Within r2SCAN+U with independent particles and r2SCAN+U's gap, Na4CuO3 in Immm is found to have an IPA optical dielectric constant of 4.04 and an absorption coefficient at 589 nm of 22.39 per μm.
Within r2SCAN+U with independent particles and r2SCAN+U's gap, Ba2 Fe1 Nd1 O6 in Fm-3m is found to have an IPA optical dielectric constant of 7.53, an absorption coefficient at 589 nm of 23.16 per μm and a maximum theoretical power conversion efficiency (PCE) of a solar absorber layer 50 nm thick of 16.9 %.
AlSbO4 (aluminum antimonate) in P-421m was studied in r2SCAN with independent particles and G0W0's gap, where its IPA optical dielectric constant equals 3.34, its maximum theoretical power conversion efficiency (PCE) of a solar absorber layer 500 nm thick equals 1.0 % and its absorption coefficient at 589 nm equals 0.00 per μm.
Ga1 H1 I1 P1 in P3m1 was studied in r2SCAN with independent particles and HSE06's gap, where its IPA optical dielectric constant equals 5.83, its maximum theoretical power conversion efficiency (PCE) of a solar absorber layer 500 nm thick equals 16.4 % and its absorption coefficient at 589 nm equals 0.66 per μm.